TlS (I4/mcm) by PBE => calculated least direct gap 1.05 eV [experiment: TlS (α-NaFeO2 type, R-3m): optical gap 1.0 eV (normal conditions, approximate, optical absorption)]
KSbSe2 (Cc) by r2SCAN+rVV10 => energy of formation -0.78 eV per atom
WB2Se3S (Cm) by rev-vdW-DF2 => net moment 0.00 μB per atom
AgBiSeS (Cmc21) by an optimally tuned hybrid (PBE-based, with a spin-orbit correction) => calculated excess of the least direct gap over the band gap, by the optimally tuned hybrid 0.26 eV